DFT results

HISS gives B on Be's site in wurtzite BeO (space group P63mc) (net spin 0 μB at charge -1 and 1 μB at charge -2) (remark: it has rearranged away from the named sites; one charge is never the lowest (negative U); one vibration describes it poorly; from an extrapolated curve; such values missed their lab check) a Huang Rhys factor (charge -2, from the geometry of charge -1) of 75.
DFT (r2SCAN) predicts that a defect pair of an Ag substitutional on Zn and an O vacancy in B4 zinc monoxide (net spin 1 μB at charge +2 and 0 μB at charge +1) (remark: one vibration describes it poorly; one charge would lose its carrier to a band; from an extrapolated curve; such values missed their lab check) has a Huang Rhys factor (charge +2, from the geometry of charge +1) of 44.
DD-r²SCAN predicts that W on Al's site in alpha-Al2O3 (space group R-3c) (net spin 1 μB at charge -2 and 0 μB at charge -3) (remark: one charge is never the lowest (negative U); one vibration describes it poorly; a lower state was found; such values missed their lab check) has a Huang Rhys factor (charge -2, from the geometry of charge -3) of 43, an effective phonon energy (charge -2, along the -2/-3 configuration coordinate) of 37 meV, a Huang Rhys factor (charge -3, from the geometry of charge -2) of 36, an effective phonon energy (charge -3, along the -2/-3 configuration coordinate) of 38 meV and an emission width at 0 K (hole capture at charge -3) of 0.57 eV.
DFT (r2SCAN) gives Be on Ga's site next to Ca on Ga's site in wurtzite GaN (space group P63mc) (net spin 0 μB at charge 0 and 1 μB at charge -1) (remark: one vibration describes it poorly; from an extrapolated curve; such values missed their lab check) a Huang Rhys factor (charge 0, from the geometry of charge -1) of 14 and a Huang Rhys factor (charge -1, from the geometry of charge 0) of 56.
DD-r²SCAN gives a defect pair of a B substitutional on Si and a Ge substitutional on Si in α-quartz silicon(IV) oxide (net spin 1 μB at charge 0 and 0 μB at charge -1) (remark: one vibration describes it poorly; such values missed their lab check) a Huang Rhys factor (charge 0, from the geometry of charge -1) of 55, an effective phonon energy (charge 0, along the 0/-1 configuration coordinate) of 27 meV, a Huang Rhys factor (charge -1, from the geometry of charge 0) of 38, an effective phonon energy (charge -1, along the 0/-1 configuration coordinate) of 62 meV and an emission width at 0 K (electron capture at charge 0) of 0.60 eV.
HISS gives Hf on Si's site next to Mg on Si's site in beta-Si3N4 (space group P63/m) (net spin 0 μB at charge 0 and 1 μB at charge -1) (remark: a lower electronic state was found; one vibration describes it poorly; such values missed their lab check) a Huang Rhys factor (charge 0, from the geometry of charge -1) of 21, an effective phonon energy (charge 0, along the 0/-1 configuration coordinate) of 91 meV, a Huang Rhys factor (charge -1, from the geometry of charge 0) of 100, an effective phonon energy (charge -1, along the 0/-1 configuration coordinate) of 36 meV and an emission width at 0 K (electron capture at charge 0) of 0.59 eV.
DD-r²SCAN predicts that a N interstitial defect in monoclinic zirconium(IV) oxide (space group #14) (net spin 0 μB at charge -1 and 1 μB at charge -2) (remark: a lower electronic state was found; one charge is never the lowest (negative U); one vibration describes it poorly; from an extrapolated curve; such values missed their lab check) has a Huang Rhys factor (charge -2, from the geometry of charge -1) of 93.
hybrid DFT (HSE06) predicts that a Fe substitutional on La in hexagonal lanthanum sesquioxide (space group #164) (net spin 4 μB at charge -1 and 3 μB at charge -2) (remark: it has rearranged away from the named sites; one vibration describes it poorly; from an extrapolated curve; such values missed their lab check) has a Huang Rhys factor (charge -2, from the geometry of charge -1) of 69.
HISS predicts that a S substitutional on O in cassiterite (tin(IV) oxide) (net spin 0 μB at charge +2 and 1 μB at charge +1, in a metastable form at charge +2) (remark: one charge is never the lowest (negative U); a lower electronic state was found; one vibration describes it poorly; from an extrapolated curve; such values missed their lab check) has a Huang Rhys factor (charge +1, from the geometry of charge +2) of 97.
DD-r²SCAN predicts that a vacancy of Si in ZrSiO4 (space group I41/amd) (net spin 0 μB at charge -2 and 1 μB at charge -3, in a metastable form at charge -2) (remark: one charge is never the lowest (negative U); a lower electronic state was found; one vibration describes it poorly; such values missed their lab check) has a Huang Rhys factor (charge -2, from the geometry of charge -3) of 54, an effective phonon energy (charge -2, along the -2/-3 configuration coordinate) of 45 meV, a Huang Rhys factor (charge -3, from the geometry of charge -2) of 130 and an effective phonon energy (charge -3, along the -2/-3 configuration coordinate) of 37 meV.
DD-r²SCAN gives an As substitutional on O in bixbyite diindium trioxide (space group #206) (net spin 0 μB at charge +3 and 1 μB at charge +2, in a metastable form at charge +3) (remark: it has rearranged away from the named sites; a lower electronic state was found; one charge is never the lowest (negative U); one vibration describes it poorly; from an extrapolated curve; such values missed their lab check) a Huang Rhys factor (charge +2, from the geometry of charge +3) of 53.
DFT (r2SCAN) gives N on O's site next to Sn on In's site in InGaZnO4 (space group P2/m) (with its cations ordered, on the In site with 6 O neighbours at a mean 2.19 Å and the O site with 1 Ga + 3 In neighbours at a mean 2.15 Å, net spin 1 μB at charge +3 and 2 μB at charge +2, in a metastable form at charge +2) (remark: it has rearranged away from the named sites; one charge is never the lowest (negative U); the pair isn't bound at some charges; one vibration describes it poorly; from an extrapolated curve; such values missed their lab check) a Huang Rhys factor (charge +2, from the geometry of charge +3) of 46.
DD-r²SCAN gives a defect pair of substitutional Ge and interstitial Si in diamond cubic elemental silicon (space group #227) (net spin 1 μB at charge +1 and 0 μB at charge 0, in a metastable form at charge 0) (remark: one charge is never the lowest (negative U); it has rearranged away from the named sites; one vibration describes it poorly; such values missed their lab check) a Huang Rhys factor (charge +1, from the geometry of charge 0) of 25, an effective phonon energy (charge +1, along the +1/0 configuration coordinate) of 18 meV, a Huang Rhys factor (charge 0, from the geometry of charge +1) of 18, an effective phonon energy (charge 0, along the +1/0 configuration coordinate) of 12 meV, an emission width at 0 K (electron capture at charge +1) of 0.09 eV and an emission width at 0 K (hole capture at charge 0) of 0.18 eV.
hybrid DFT (HSE06) predicts that a N substitutional on S in zinc-blende ZnS (net spin 0 μB at charge +1 and 1 μB at charge 0) (remark: it has rearranged away from the named sites; one vibration describes it poorly; from an extrapolated curve; such values missed their lab check) has a Huang Rhys factor (charge +1, from the geometry of charge 0) of 22.
DFT (r2SCAN) gives a vacancy of O next to a vacancy of Zr in HfZrO4 (space group Pc) (on the O site with 2 Hf + 1 Zr neighbours at a mean 2.11 Å, net spin 0 μB at charge +2 and 1 μB at charge +1, in a metastable form at charge +2) (remark: a lower electronic state was found; one charge would lose its carrier to a band; one vibration describes it poorly; from an extrapolated curve; such values missed their lab check) a Huang Rhys factor (charge +2, from the geometry of charge +1) of 16.
HISS predicts that N on C's site next to O on C's site in 4H-SiC (space group P63mc) (on the hexagonal site of C and the quasi-cubic site of C, net spin 1 μB at charge 0 and 0 μB at charge -1, in a metastable form at charge 0) (remark: one charge is never the lowest (negative U); it has rearranged away from the named sites; one vibration describes it poorly; from an extrapolated curve; such values missed their lab check) has a Huang Rhys factor (charge -1, from the geometry of charge 0) of 30.